the Σ57 (871)[-111] symmetric tilt grain boundary in fcc Rh
functional: r2SCAN meta-GGA
remark: this method missed its lab check; a lower structure may exist
grain boundary energy: 1.286 J/m²
excess volume per area: 0.25 Å

amorphous SiO2 with 4.1 OH per nm², reaction O-[C3H9Si]* + MoCl5 → O-MoCl4* + [C3H9Si]Cl at a full inhibitor layer of (dimethylamino)trimethylsilane (bound by SiMe3(NMe2) + H* → SiC3H9* + C2H7N; 2.8 per nm²), 1.45 nm² cell, gas at 10 Pa
functional: transition-state theory on optB88-vdW//r2SCAN+rVV10
remark: not checked against measurements; one patch of a glass that a learned potential made; the slab has a lower form; with estimated vibrations
log10 of the net rate per site in s⁻¹, ignoring competing reactions (250 °C): -9.6
log10 of the net rate per site in s⁻¹, ignoring competing reactions (400 °C): -7.6
log10 of the net rate per site in s⁻¹, ignoring competing reactions (550 °C): -6.3